When an O vacancy with added H and F near the interface of SiO2 on the polar faces of 4H-SiC (0.9 Å into the amorphous SiO2 from interface 1, the Si face, (0001), of 4H-SiC against SiO2) is calculated with HISS (remark: one site in one model; shallow levels aren't counted; its depth differs with its charge), the favoured charge state with the Fermi energy at the 4H-SiC VBM is 2 e and the stable charge state at the CBM of 4H-SiC is 0.00 e.